Relaxed structures from a DFT study of the reaction SiH4(g) → SiH3* + H* (dissociative adsorption) at the two atoms of one dimer (bare Si and bare Si) on clean Si(001)-2×1, with one As atom in the nearest like top site that isn't bonded to the site

They can include metastable forms and reference structures, such as a clean host or a free molecule. Learned potentials proposed many of the starting structures, and made any amorphous part.

A slab (AsH36Si112, net moment 1 μB), relaxed in r2SCAN+rVV10 with the first 64 atoms held:
149
Lattice="15.3748 0 0 0 15.3748 0 0 0 25" pbc="T T F"
H 1.922 0.789 6
H 5.766 0.789 6
H 9.609 0.789 6
H 13.453 0.789 6
H 1.922 3.055 6
H 5.766 3.055 6
H 9.609 3.055 6
H 13.453 3.055 6
H 1.922 4.633 6
H 5.766 4.633 6
H 9.609 4.633 6
H 13.453 4.633 6
H 1.922 6.899 6
H 5.766 6.899 6
H 9.609 6.899 6
H 13.453 6.899 6
H 1.922 8.476 6
H 5.766 8.476 6
H 9.609 8.476 6
H 13.453 8.476 6
H 1.922 10.742 6
H 5.766 10.742 6
H 9.609 10.742 6
H 13.453 10.742 6
H 1.922 12.32 6
H 5.766 12.32 6
H 9.609 12.32 6
H 13.453 12.32 6
H 1.922 14.586 6
H 5.766 14.586 6
H 9.609 14.586 6
H 13.453 14.586 6
Si 1.922 1.922 6.968
Si 5.766 1.922 6.968
Si 9.609 1.922 6.968
Si 13.453 1.922 6.968
Si 1.922 5.766 6.968
Si 5.766 5.766 6.968
Si 9.609 5.766 6.968
Si 13.453 5.766 6.968
Si 1.922 9.609 6.968
Si 5.766 9.609 6.968
Si 9.609 9.609 6.968
Si 13.453 9.609 6.968
Si 1.922 13.453 6.968
Si 5.766 13.453 6.968
Si 9.609 13.453 6.968
Si 13.453 13.453 6.968
Si 0 1.922 8.327
Si 3.844 1.922 8.327
Si 7.687 1.922 8.327
Si 11.531 1.922 8.327
Si 0 5.766 8.327
Si 3.844 5.766 8.327
Si 7.687 5.766 8.327
Si 11.531 5.766 8.327
Si 0 9.609 8.327
Si 3.844 9.609 8.327
Si 7.687 9.609 8.327
Si 11.531 9.609 8.327
Si 0 13.453 8.327
Si 3.844 13.453 8.327
Si 7.687 13.453 8.327
Si 11.531 13.453 8.327
Si 3.878 0 9.695
Si 7.65 -0.001 9.693
Si 11.564 0 9.682
Si 15.326 0.001 9.678
Si 3.89 3.844 9.672
Si 7.656 3.845 9.675
Si 11.581 3.844 9.685
Si 15.339 3.843 9.693
Si 3.876 7.687 9.692
Si 7.649 7.69 9.688
Si 11.569 7.687 9.676
Si 15.325 7.687 9.674
Si 3.891 11.531 9.676
Si 7.649 11.53 9.676
Si 11.567 11.532 9.693
Si 15.338 11.531 9.692
Si 1.902 0.001 10.944
Si 1.941 3.843 10.938
Si 9.614 3.849 10.931
Si 1.9 7.687 10.939
Si 9.615 7.693 10.941
Si 1.94 11.532 10.937
Si 9.597 11.531 10.947
Si 9.613 15.372 10.957
Si 13.446 0.002 11.133
Si 5.772 3.844 11.117
Si 13.448 7.684 11.128
Si 5.771 11.529 11.129
Si 13.458 3.845 11.16
Si 5.765 7.688 11.15
Si 13.453 11.529 11.156
Si 5.767 15.372 11.157
Si 9.65 5.766 12.245
Si 1.925 1.925 12.269
Si 9.642 1.935 12.253
Si 1.92 5.764 12.265
Si 1.919 9.61 12.263
Si 9.615 9.612 12.265
Si 9.601 13.448 12.279
Si 1.923 13.451 12.269
Si 5.763 1.941 12.543
Si 5.766 5.751 12.541
Si 13.445 9.595 12.548
Si 13.451 13.462 12.55
Si 13.445 1.913 12.558
Si 13.439 5.777 12.555
Si 5.772 9.615 12.551
Si 5.77 13.437 12.555
Si 7.821 2.009 13.746
Si 7.835 5.693 13.73
Si 0.105 1.814 13.802
Si 11.406 1.853 13.796
Si 3.741 2.038 13.806
Si 3.739 5.653 13.797
Si 0.101 5.874 13.799
Si 11.403 5.867 13.795
Si 0.102 9.495 13.799
Si 11.423 9.479 13.807
Si 3.737 9.721 13.792
Si 7.814 9.699 13.781
Si 3.741 13.338 13.801
Si 7.79 13.329 13.819
Si 11.423 13.542 13.801
Si 0.104 13.56 13.801
Si 2.872 -0.001 14.534
Si 0.984 3.845 14.538
Si 2.856 7.688 14.517
Si 0.979 11.527 14.535
Si 10.548 11.508 14.53
Si 8.681 15.359 14.543
Si 8.668 7.691 14.659
Si 10.787 3.859 14.846
Si 0.648 0 15.249
Si 10.894 0.004 15.204
As 8.368 3.856 15.207
Si 3.211 3.849 15.266
Si 0.64 7.684 15.255
Si 10.958 7.675 15.296
Si 3.206 11.526 15.259
Si 8.326 11.503 15.255
H 5.617 7.866 15.919
H 7.999 7.69 16.393
Si 6.591 7.658 17.012
H 6.465 6.321 17.627
H 6.575 8.757 17.998
